AsGaInSb (Pmm2, No. 25), (100) slab, d_slab = 10.9 Å by DFT (LDA) (remark: doubtful: it includes the strain energy of another functional's geometry) => surface energy 0.56 J/m2
zirconium molybdenum sulfide (ZrMo2S6) (Cm, No. 8) by DFT (LDA) => density of states within about 0.2 eV of the Fermi level 0.609 states/eV per atom
tetragonal yttrium dicarbide, (100) slab, d_slab = 3.6 Å by DFT (PBEsol) => surface energy 1.19 J/m2
magnesium zinc oxide (MgZnO2) (R-3m, No. 166), neutral vacancy on the Zn sublattice (V_Zn), 28-atom supercell under -1.5% (0001) biaxial strain ({111} of the parent cubic lattice) by HSE06+D3(BJ)-ATM => calculated widest gap near the Fermi level 4.497 eV, calculated gap between filled and empty levels 0.000 eV, net spin moment of the cell 2 μB, largest spin moment on one atom 0.201 μB [measured: Mg0.5Zn0.5O (alloy): band gap 4.5 eV (film)]
GeSi (Pnma, No. 62) by DFT (PBE) => calculated band gap 0.27 eV [measured: Si0.5Ge0.5 (alloy, amorphous): optical gap 1.45 eV (film, hydrogenated a-Si,Ge:H, about 50 at.% Ge, glow discharge, Tauc plot)]
B2 AuMg (Pm-3m, No. 221), (110) slab, d_slab = 18.7 Å by PET-MAD-S 1.6 (machine-learned potential) => surface energy 0.99 J/m2
3R-molybdenum diselenide (R3m, No. 160), sheet, 1-layer by PBE+D3(BJ) (remark: doubtful) => electron effective mass 0.58 m_e
ThSb (Fm-3m), (001) surface, 15.7 Å film by r²SCAN+rVV10 => density of states within about 0.2 eV of the Fermi level 0.603 states/eV per atom